## Ba3NiRu2Ir3As6 (F222), (100)-plane biaxial strain: +2.4%
HSE06 results
mean density of states in a window of roughly ±0.4 eV centred on E_F: 0.456 states/eV per atom
strain-induced change in total energy: 11.29 meV/atom
mean in-plane normal stress in the tension-positive convention: 3.160 GPa

## Mo4Ru6CoNi intermetallic (Cm), +0.75% [001] uniaxial strain
r2SCAN results
mean density of states in a window of roughly ±0.4 eV centred on E_F: 0.993 states/eV per atom
strain-induced change in total energy: 0.683 meV/atom
σ_uniaxial (tensile > 0): 2.231 GPa

## Nb10Sn7 intermetallic (P-31m)
r2SCAN results
mean density of states in a window of roughly ±0.4 eV centred on E_F: 0.605 states/eV per atom
VRH shear modulus G: 56.18 GPa
VRH Young's modulus: 150.3 GPa
C11: 248.6 GPa
C12: 106.9 GPa
C13: 113.7 GPa

## C4H9As7 (P21/m)
optB88-vdW results
mean density of states in a window of roughly ±0.4 eV centred on E_F: 0.107 states/eV per atom

## BaLuP2O8 (P-3m1)
GAM results
mean density of states in a window of roughly ±0.4 eV centred on E_F: 0.798 states/eV per atom

## HfNb3Pt4Si4 (Pm)
r2SCAN results
mean density of states in a window of roughly ±0.4 eV centred on E_F: 0.482 states/eV per atom

## Ru2Ir9Co intermetallic (P4/mmm)
r2SCAN results
mean density of states in a window of roughly ±0.4 eV centred on E_F: 0.879 states/eV per atom
spin polarisation of the electronic states near the Fermi level: -5.00 %

## Sc3As2Te (P6_3/mmc)
WC results
mean density of states in a window of roughly ±0.4 eV centred on E_F: 0.319 states/eV per atom

## TiNbSe2Te2 (C2/m)
rev-vdW-DF2 results
mean density of states in a window of roughly ±0.4 eV centred on E_F: 0.743 states/eV per atom

## Ta6AgAu intermetallic (P4/mmm)
r2SCAN results
mean density of states in a window of roughly ±0.4 eV centred on E_F: 0.858 states/eV per atom

## In8Pb2AsP3 (Pm)
vdW-DF2 results
mean density of states in a window of roughly ±0.4 eV centred on E_F: 0.429 states/eV per atom

## MgPt2Ni intermetallic (P4/mmm), magnetic moments reversed on every other (100) plane
PBEsol+SOC results
remark: doubtful
mean density of states in a window of roughly ±0.4 eV centred on E_F: 0.977 states/eV per atom
maximum local spin moment: 0.001 μ_B
energy with respect to the ferromagnetically initialized state: 2.97 meV per Ni atom

## R-phase NiTi (P-3)
vdW-DF-cx results
mean density of states in a window of roughly ±0.4 eV centred on E_F: 1.212 states/eV per atom

## Cs2NiH5 (cesium nickel hydride) (P4/mmm)
rMS-RPBEl results
mean density of states in a window of roughly ±0.4 eV centred on E_F: 0.074 states/eV per atom

## Ni7AgCuSn3 intermetallic (Imm2)
HSE06 results
mean density of states in a window of roughly ±0.4 eV centred on E_F: 0.409 states/eV per atom

## Co2Pt2Ni3Al7 intermetallic (P4/mmm), using the Ir2Pt2Ni3Al7 cell parameters
HSE06 results
mean density of states in a window of roughly ±0.4 eV centred on E_F: 0.297 states/eV per atom

## C4N5Te3 (P-1), at 4.5 GPa
optB88-vdW results
mean density of states in a window of roughly ±0.4 eV centred on E_F: 0.188 states/eV per atom

## Ta8Co2AlGa intermetallic (P422), (001)-plane biaxial strain: -3%
HSE06 results
mean density of states in a window of roughly ±0.4 eV centred on E_F: 0.554 states/eV per atom
strain-induced change in total energy: 43.55 meV/atom
mean in-plane normal stress in the tension-positive convention: -14.63 GPa

## VMo3B4 (vanadium molybdenum boride) (Cmc2_1), Cmc21 atomic arrangement with 50% mixed pairs
r2SCAN+SOC results
mean density of states in a window of roughly ±0.4 eV centred on E_F: 0.492 states/eV per atom

## Zr3Ni4Ge2Si2 (Immm), +3% (010) biaxial strain, out-of-plane dimension fixed
PBEsol results
mean density of states in a window of roughly ±0.4 eV centred on E_F: 0.443 states/eV per atom
strain-induced change in total energy: 31.50 meV/atom
mean in-plane normal stress in the tension-positive convention: 10.82 GPa

## Ti4SiC3 MAX phase
r2SCAN results
mean density of states in a window of roughly ±0.4 eV centred on E_F: 0.265 states/eV per atom

## TiNbMo2S8 (P-6m2), on the lattice of ZrNbMo2S8
r2SCAN+D3(BJ) results
mean density of states in a window of roughly ±0.4 eV centred on E_F: 0.328 states/eV per atom

## Mg8Cu5AuGe2 (magnesium copper gold germanide) (C2/m), P = 2 GPa
BEEF-vdW results
mean density of states in a window of roughly ±0.4 eV centred on E_F: 0.288 states/eV per atom

## C18H10F2N2O4 (P-1), P = 2 GPa
PBEsol+D3(BJ) results
mean density of states in a window of roughly ±0.4 eV centred on E_F: 0.080 states/eV per atom